Simulation summary

When an O3≡Si• dangling bond near the SiO2/Si(110) interface (4.3 Å into the amorphous SiO2 from interface 2, total charge 0, reaction: Si• + H2 → Si-H + H) is calculated with HISS (remark: one path at one site in one model; the reactants have a lower arrangement; the same calculation in HSE06 missed its lab check), the energy of the initial state relative to the neutral dangling bond alone and H2 in the gas is 0.34 eV.
When Zn0.67Mg0.33O (wurtzite), Al content 8.33% of cation sites, compensating cation vacancies 4.17% of cation sites (zero external stress, random alloy modelled by one Zn26Mg16Al4O48 SQS) is calculated with r2SCAN+rVV10 (remark: not checked against measurements), the electromechanical coupling kt² is 21.2 %.
When the reaction SiCH3* → CH3* + Si* on Ni-terminated δ-Ni2Si(100) (axes b < a < c) is calculated with r2SCAN+rVV10//rev-vdW-DF2 (remark: the same calculation in rev-vdW-DF2 missed its lab check; the surface itself rearranges), the activation barrier from the adsorbed reactant is 1.13 eV.
We ran DD-PBE0 + transition-state theory with r2SCAN prefactors on oxygen vacancy in amorphous indium–gallium–zinc oxide (In:Ga:Zn atomic ratio 10:1:1) (N = 177 atoms, sample 6) (remark: a learned potential made the glass; not checked against measurements; corrected for the glass's own relaxation) and found that its log10 of the defect's diffusivity in cm²/s (charge +2, at 100 °C) is -14.8, its log10 of the defect's diffusivity in cm²/s (charge +2, at 200 °C) is -11.8, its log10 of the defect's diffusivity in cm²/s (charge +2, at 300 °C) is -9.8 and its log10 of the defect's diffusivity in cm²/s (charge +2, at 400 °C) is -8.5.
We ran PBEsol ΔSCF on r2SCAN geometries on a N–N defect pair (N_O–N_O) in monoclinic gallia (charge 0, on the O site with 3 Ga at 1.84 to 1.94 Å, atom: N with 1 N at 1.54 Å and 3 Ga at 1.94 to 2.03 Å, part of the defect) (remark: such values missed their lab check) and found that its core-level N 1s binding-energy shift (relative to N on O's site at charge -1) is 2.74 eV.
When tungsten impurity atoms dissolved in orthorhombic molybdenum mononitride (space group Pnma, no. 62) (rich limits from the elemental reference phases or the onset of spontaneous vacancy formation, neglecting secondary compound phases) is calculated with optB86b-vdW on r2SCAN geometries (remark: the same calculation in r2SCAN missed its lab check; the perfect host can distort, which makes this less sure; this route is in doubt), the equilibrium activation energy of diffusion by Mo vacancies, from its most stable site (Mo-rich) is 3.90 eV and the equilibrium activation energy of diffusion by Mo vacancies, from its most stable site (N-rich) is 2.82 eV.
We ran LC-ωPBE-D3(BJ)/SMD//B3LYP-D4 on the NH3-promoted aqueous-phase hydrolysis of the Si-O linkage in the Si(OH)F2-OSiH3 cluster representing SiO2 (associative pathway, 3 additional explicit waters, etchant concentration 1 mol/L) (remark: this method missed its lab check) and found that its Gibbs energy barrier at 25 °C (largest rise from the reactants or any minimum reached first) is 64.5 kJ/mol and its log10 of the Eyring rate per bond in s⁻¹ (25 °C, 1 mol/L of etchant) is 1.5.
We ran RPBE//rev-vdW-DF2 on the surface reaction CCO_ads → C2_ads + O_ads on Mo(110) with 10.7 × 10¹⁴ cm⁻² of preadsorbed O (1.12 nm² surface supercell) (remark: the layer rearranges into a higher form than its reference, and a lower one may exist; the layer has a lower arrangement that the search missed; the barrier may be too high, as the path starts above the reactants' lowest state) and found that its reverse activation barrier from the separately adsorbed products is 2.23 eV.